At the r²SCAN ΔSCF on r²SCAN+rVV10 geometries level, a V atom (in C6H14O3V; bonded to 3 O, and to 2 O of the surface) of the adsorbed product of the step O-H* + VO(OiPr)3 → O-VO(OiPr)2* + iPrOH on OH-terminated m-HfO<sub>2</sub>(-111) (terminal OH: 2.3 nm⁻², bridging OH: 2.3 nm⁻²) (θ = 0.76 nm⁻²) (remark: not checked against measurements; the product may have lower forms; less sure, as electrons probably drifted into a level that the hole pulls down; less sure for a transition metal in a compound) shows a core-level V 2p3/2 binding-energy shift (relative to V bonded to 4 O in gaseous VO(OiPr)3) of -0.32 eV and a final-state (screening) part of the V 2p3/2 shift (relative to V bonded to 4 O in gaseous VO(OiPr)3) of -1.19 eV.